{"formula": "Ge on W's site in amorphous W39Si23N38", "case": "mean over sites", "xc": "PBEsol on r2SCAN geometries", "remark": "not checked against measurements; a learned potential made the glass; other atoms move most in some hops; some hops don't start from their lowest state; some hops end in hardly any well; sites were chosen for an easy hop of the host's atom", "barrier to hop into a neighbouring W vacancy [eV]": 0.59}
{"formula": "Bi on W's site in amorphous W50Si20N30", "case": "mean over sites", "xc": "r2SCAN", "remark": "not checked against measurements; a learned potential made the glass; other atoms move most in some hops; only 1 site gave a value; sites were chosen for an easy hop of the host's atom", "barrier to hop into a neighbouring W vacancy [eV]": 1.31}